Computed values

Compound  Symmetry  System  Theory  Remark  Result
amorphous InGaZnO4 of low density (5.24 g/cm³)  -  O atom (bonded to 2 In, 1 Ga and 1 Zn; 2.74 Å from the defect) at an O vacancy (charge 0; the missing O was bonded to 2 In and 2 Zn; nearest metals In at 1.8 Å, In at 2.2 Å, Zn at 2.5 Å and Zn at 2.6 Å)  LAK on r²SCAN geometries  such values missed their lab check; a learned potential made the glass  ¹⁷O quadrupole coupling constant (C_Q) 3.14 MHz
Al(C$_2$H$_5$)Cl$_2$ on Al/Co-terminated CoAl(110)  -  -  rev-vdW-DF2  some starts fell apart, so it may be short-lived  longest Al-Cl bond length in the adsorbate 2.37 Å
a-Al$_2$O$_3$ with a surface OH coverage of 7.2 per nm²  -  reaction O-H* + Hf(OtBu)4 → O-Hf(OtBu)3* + tBuOH (Hf(OtBu)4 = tetrakis(tert-butoxo)hafnium), 2.22 nm² cell, gas at 10 Pa  transition-state theory on r²SCAN+rVV10  this method missed its lab check on sticking probabilities; an approximate top, which may be no true saddle; one patch of a glass that a learned potential made; other bonds change too; the slab has a lower form  log10(k_−1/s⁻¹) for the reverse step at 250 °C 10.3; lg of the reactive collision probability at the surface at 250 °C 0.0
single Ru adatom on Cu(1 ML, pseudomorphic)/Ir(111)  -  -  RPBE  not checked against measurements; the adatom is metastable, as it's lower once it enters or rearranges the surface; it may sink or react before it hops; it's partly embedded in the top layer; the added element's arrangement is assumed  hopping barrier along the easiest diffusion direction 0.395 eV; barrier for replacement of a surface-layer atom by the adatom (exchange process) 0.075 eV
reactant complex (RC) for MoCl$_5$ + Si(OH)(OSiH$_3$)$_3$ → Mo(OH)Cl$_4$ + SiCl(OSiH$_3$)$_3$ in the gas phase  -  doublet; second reactant: a molecular model of a lone silanol; surface modeled: silica  ωB97X-D3(BJ)  -  separation of the silicon and chlorine atoms between which the reaction forms a bond 3.42 Å; Mayer bond order (MBO) of the Si–Cl bond created during the reaction 0.04
oxygen vacancy near the a-Al$_2$O$_3$/a-In$_3$GaZn$_2$O$_8$ interface  -  5.2 Å into the amorphous Al2O3 from interface 2, at a site bonded to 3 Al  HSE  one site in one model; one charge is only metastable; the defect moves or rebonds away from this site; a lower structure may be missing; this method missed its lab check  (+2/0) charge transition level above the VBM of amorphous Al$_2$O$_3$ 4.33 eV; thermodynamic transition level (+2/0), energy below the conduction band minimum of amorphous Al$_2$O$_3$ 1.11 eV
(31$\bar{4}$1) twin boundary in hexagonal close-packed ruthenium  -  -  r²SCAN  -  shortest ruthenium-ruthenium distance 2.41 Å
reaction [Co(H$_2$O)$_6$]²⁺ + HPO$_4$²⁻ ⇌ [Co(HPO$_4$)(H$_2$O)$_5$] + H$_2$O in aqueous solution  -  ligand, in any protonation state: phosphate  ωB97M-V/SMD//B3LYP-D4 with 12 explicit outer waters  this method missed its lab check; the method's mean absolute error on like measurements is 1.8 log units  log K for binding at 25 °C 4.7; standard molar Gibbs energy of reaction at 25 °C -26.7 kJ/mol
Gd-substituted wurtzite GaN (16.7% cation-site substitution)  -  (0001) film at +2% biaxial strain, one quasi-random Ga40Gd8N48 cell  r²SCAN+rVV10  not checked against measurements  electromechanical coupling coefficient k_t² 7.4 %
V_O + H + F complex near the a-HfO$_2$/a-In$_3$GaZn$_2$O$_8$ interface  -  0.1 Å into the amorphous HfO2 from interface 1  HSE  one site in one model; a lower structure may be missing; not checked against measurements  binding energy (positive if bound) relative to a free H atom and a free F atom (charge +2 before and after) 7.21 eV; binding energy (positive if bound) relative to a free H atom and a free F atom (Fermi level at the VBM of amorphous In3GaZn2O8) 7.21 eV; binding energy (positive if bound) relative to a free H atom and a free F atom (Fermi level at mid-gap of amorphous In3GaZn2O8) 7.21 eV; binding energy (positive if bound) relative to a free H atom and a free F atom (Fermi level at the CBM of amorphous In3GaZn2O8) 7.21 eV
amorphous SiO2 with 4.1 OH per nm²  -  reaction O-[C4H12NSi]* + Ru(EtCp)(dmpd) → O-Ru(EtCp)* + [C4H12NSi]dmpd (Ru(EtCp)(dmpd) = (2,4-dimethylpentadienyl)(ethylcyclopentadienyl)ruthenium) at a full inhibitor layer of bis(dimethylamino)dimethylsilane (bound by SiMe2(NMe2)2 + H* → SiC4H12N* + C2H7N; 2.1 per nm²), less one molecule per cell,, 1.45 nm² cell, gas at 10 Pa  transition-state theory on ωB97M-V//r²SCAN+rVV10  not checked against measurements; from a constrained structure, not a true saddle; one patch of a glass that a learned potential made; the final products' energy is unknown; the reference layer relaxed to a lower form; the slab has a lower form; with estimated vibrations  log10(r$_{net}$ / s⁻¹) per site at 150 °C, competing reactions neglected -35.3; log10(r$_{net}$ / s⁻¹) per site at 250 °C, competing reactions neglected -28.9; log10(r$_{net}$ / s⁻¹) per site at 350 °C, competing reactions neglected -24.5
removal of CO from gaseous W(CO)$_3$(NH$_3$) to leave W(CO)$_2$(NH$_3$)  -  -  ωB97M-V//ωB97X-D3(BJ)  not checked against measurements; far from the other functionals  bond dissociation energy (BDE) at 0 K 2.70 eV
non-crystalline In–Ga–Zn oxide with [In]:[Ga]:[Zn] = 1:1:4  -  O atom (bonded to 4 Zn; 3.65 Å from the defect) at an O vacancy holding one H (charge +1; as H on metal; the missing O was bonded to 2 Ga and 1 Zn; nearest metals Zn at 1.9 Å, Ga at 1.9 Å, Ga at 1.9 Å, Ga at 3.2 Å and Ga at 3.4 Å)  HSE06 on r²SCAN geometries  such values missed their lab check; a learned potential made the glass; the sign means little, as η is near 1  ¹⁷O quadrupole coupling constant (C_Q) 2.81 MHz
gas-phase reaction CH3CH(CH3)NC(CH3)NC(CH3)CH3 → CH3C(CH3)NC(CH3)NH + CH3CHCH2  -  -  transition-state theory on ωB97M-V//PBE0-D3(BJ) with Lindemann falloff  this method missed its lab check on main-group rates  log10 of the rate coefficient in s⁻¹ at 300 °C with N$_2$ as bath gas at 100 Pa -12.8
reaction Al(CH3CH(CH2)CH3)3* → Al(CH3CH(CH2)CH3)2* + CH3CH(CH2)CH3* on Al-terminated RuAl(100)  -  -  rev-vdW-DF2  -  r(Al···C) of the scissile bond in the transition structure 3.27 Å; absolute value of the transition-state imaginary frequency, frozen slab 14 cm⁻¹; net Bader charge on the adsorbate in the activated complex -1.20 e; zero-point energy correction to the forward activation energy -0.02 eV
gaseous Mo(NtBu)2Me2  -  name: bis(tert-butylimido)dimethylmolybdenum  ωB97M-V//ωB97X-D3(BJ)  -  energy change on structural relaxation of the cation after vertical ionization -0.58 eV; energy change on structural relaxation of the anion after vertical electron attachment -0.55 eV
gallium nitride  -  B-vacancy pair (B$_{\mathrm{Ga}}$–V$_{\mathrm{Ga}}$), net spin 1 μB at charge -2 and 0 μB at charge -3  DD-r²SCAN  -  ΔQ (-2/-3) 1.56 amu^½ Å; maximum ionic displacement between the -2 and -3 charge states 0.12 Å
the gas-phase dissociative electron attachment e⁻ + i-C4H10 → iPr + CH3⁻  -  parent molecule: isobutane  CCSD(T)//ωB97X-D3(BJ)  not checked against measurements  0 K thermochemical threshold energy 3.65 eV
pentatitanium trisilicide  P6$_3$/mcm  V_Ti-V_Si divacancy  r²SCAN  this method missed its lab check on diffusion in compounds; uses lower magnetic states in which it wasn't relaxed  E$_f$,eff (300 °C, stoichiometric composition) 4.34 eV
H/Si(100)-(2×1) with H-Si-Si-H dimers  -  etch step (*Si)2(*SiH)SiBr + HCl(g) → (*Si)2SiBrCl + *SiH2 (HCl breaking the Si-Si dimer bond), 1.18 nm² cell  r²SCAN+rVV10  -  Si–Cl distance of the newly created bond at the product geometry 2.07 Å; Si–H distance of the newly created bond at the product geometry 1.48 Å
zinc-blende SiGe  F$\bar{4}$3m  C-vacancy pair (C$_{\mathrm{Si}}$–V$_{\mathrm{Si}}$), an ordered alloy, net spin 1 μB at charge -1 and 0 μB at charge -2  r²SCAN  the spin is unsure; the same atoms are lower as another defect; such barriers missed their lab check, and real ones can be far lower  E$_b$ (Marcus), electron capture, q = -1 0.04 eV; Marcus barrier for valence-band hole capture by the -2 charge state 0.47 eV
amorphous GaZnO_x (Ga/Zn = 1/2)  -  Zn atom (bonded to 4 O; 3.27 Å from the defect) at an O vacancy holding one H (charge -1; as H on metal; the missing O was bonded to 4 Zn; nearest metals Zn at 1.6 Å, Zn at 1.8 Å, Zn at 1.9 Å, Zn at 2.1 Å and Zn at 2.9 Å)  r²SCAN  not checked against measurements; a learned potential made the glass; it may ionize in a larger cell; metals trap two of the electrons, and in HSE06 such forms are almost never as stable as charge +1; without the cell's charged background, about 0.2 eV higher per unit of positive charge; with the core hole its sign may differ  initial-state chemical shift of the Zn 1s binding energy from its mean in the defect-free film -0.65 eV; initial-state Zn 1s core-level binding energy shift relative to the same atom in the defect-free structure -0.34 eV
Ca2Rh5B4  Fmmm  r2SCAN structure, axes a < b < c  HSE  -  ballistic-limit conductance per cross-sectional area, current crossing the (001) plane 0.409 ×10¹⁵ S/m²; ballistic-limit conductance per cross-sectional area, current crossing the (100) plane 0.373 ×10¹⁵ S/m²; ballistic-limit conductance per cross-sectional area, current crossing the (010) plane 0.341 ×10¹⁵ S/m²; ballistic-limit conductance per cross-sectional area, current crossing the (110) plane 0.372 ×10¹⁵ S/m²; ballistic-limit conductance per cross-sectional area, current crossing the (101) plane 0.390 ×10¹⁵ S/m²; ballistic-limit conductance per cross-sectional area, current crossing the (011) plane 0.399 ×10¹⁵ S/m²
initially bare rutile TiO2(110), after replacing 3.5 O per nm² by 2 Br each  -  1.15 nm² cell  r²SCAN+rVV10  from a provisional projection; sensitive to the slab's thickness  mean Br-Ti ICOHP for added bromine bonded to 2 Ti -2.68 eV; avg. Br-Ti bond order from ICOBI, added Br on 2 Ti 0.53